First-principles data

r2SCAN+rVV10 gives AlMe3 adsorbed on GaN(0001), with NH2 on three in four of the top Ga atoms and NH3 on the rest (coverage 0.95 per nm², intact) (remark: not checked against measurements; the slab has an unscreened polarization field) an adsorption energy relative to ½ Al2Me6 of -0.59 eV.
HSE06-D3//r2SCAN+rVV10 predicts that AlCl3 adsorbed on fluorinated bixbyite Y2O3(111) with 9.3 F per nm² (coverage 0.52 per nm², intact) (remark: not checked against measurements; one of several forms of this termination) has an adsorption energy relative to ½ Al2Cl6 of -2.73 eV.
r2SCAN+rVV10 predicts that the reaction GaCl(g) → GaCl* (adsorption of a growth species) on InN(0001):H (H on three top atoms in four, 1.30 nm² cell) (remark: not checked against measurements) has an E_ads (negative for exothermic adsorption) of -1.58 eV.
ωB97M-V//r2SCAN+rVV10 gives BH3 on clean monoclinic ZrO2(-111) (coverage 0.75 per nm², intact) (remark: not checked against measurements) an adsorption energy relative to ½ B2H6 of -1.34 eV.
HSE06-D3//r2SCAN+rVV10 predicts that AlMe3 adsorbed on Ge(100)-(2×1), with one OH and one H on each dimer, and every OH on the same side of the row (coverage 0.78 per nm², intact) (remark: not checked against measurements; at best metastable, as a reacted form is lower in r2SCAN+rVV10) has an adsorption energy relative to ½ Al2Me6 of -1.00 eV.
RPBE-D3//r2SCAN+rVV10 gives AlMe2Cl adsorbed on bare α-Al2O3(0001) (coverage 0.73 per nm², intact) (remark: not checked against measurements) an adsorption energy relative to ½ [AlMe2Cl]2 of -3.31 eV.
RPBE-D3//r2SCAN+rVV10 gives AlMe3 on Cl-terminated Si(100)-(2×1) with one Cl per dimer atom (coverage 0.85 per nm², intact) (remark: not checked against measurements; at best metastable, as a reacted form is lower in r2SCAN+rVV10) an adsorption energy relative to ½ Al2Me6 of 0.10 eV.
r2SCAN+rVV10 on rescaled rev-vdW-DF2 geometries predicts that atomic S on the Ir(111) surface (1.7 S atoms/nm², most stable site) (remark: the same calculation in rev-vdW-DF2 missed its lab check on pure metals) has a S adsorption energy E_ads referenced to gas-phase H2S minus H2 (negative values are exothermic) of -2.43 eV.
rev-vdW-DF2//r2SCAN+rVV10 predicts that the reaction GaCl(g) → GaCl* (adsorption of a growth species) on H-covered AlN(0001)-2×2 with N adatoms (1.00 nm² cell) (remark: not checked against measurements; a bond of the slab itself opens) has an E_ads (negative for exothermic adsorption) of -0.88 eV.
r2SCAN+rVV10 on rescaled rev-vdW-DF2 geometries gives C/TaSi2(10-12) (Si-terminated surface) (1.0 C atoms/nm², most stable site) (remark: the same calculation in rev-vdW-DF2 missed its lab check on pure metals) an E_ads = E(slab + C) − E(slab) − [E(CH4, gas) − 2 E(H2, gas)] of 2.09 eV.
RPBE-D3(0) on r2SCAN+rVV10 geometries gives He/graphene (one He atom, pristine free-standing sheet) (remark: r2SCAN+rVV10 missed its lab check on the few such cases measured) an E_ads (physisorption, negative = bound) of -0.028 eV.
r2SCAN+rVV10 on rescaled rev-vdW-DF2 geometries gives atomic N on the Si-terminated tetragonal WSi2(112) surface (1.2 N atoms/nm², most stable site) (remark: the same calculation in rev-vdW-DF2 missed its lab check on pure metals) a N chemisorption energy (gas ref. NH3 − 3/2 H2, exothermic negative) of -0.06 eV.
r2SCAN+rVV10 predicts that AlMe2Cl adsorbed on amorphous SiO2 with 4.1 Si-CH3 per nm² (coverage 0.69 per nm², intact) (remark: not checked against measurements; one small patch, and a learned potential made the glass) has an adsorption energy relative to ½ [AlMe2Cl]2 of -0.27 eV.
r2SCAN+rVV10 gives the reaction GaCH3(g) → GaCH3* (adsorption of a growth species) on (111)B-oriented GaAs with a clean 2×2 surface (1.66 nm² cell) (remark: not checked against measurements; a bond of the slab itself opens) an E_ads (negative for exothermic adsorption) of -2.02 eV.
RPBE on rescaled rev-vdW-DF2 geometries gives H/ScSi(010) (Sc-terminated surface) (axes c < a < b, 1.7 H atoms/nm², most stable site) (remark: the same calculation in rev-vdW-DF2 missed its lab check on pure metals) a ΔE_ads for ½ H2(g) + * → H* (negative if exothermic) of -0.23 eV.
rev-vdW-DF2 on r2SCAN+rVV10 geometries predicts that an isolated N2 molecule on a freestanding monolayer of hexagonal BN with a four-atom nanopore (one nitrogen atom and its three neighbors missing) whose 6 rim atoms are replaced by oxygen (remark: r2SCAN+rVV10 missed its lab check on the few such cases measured) has an E_ads (physisorption, negative = bound) of -0.140 eV.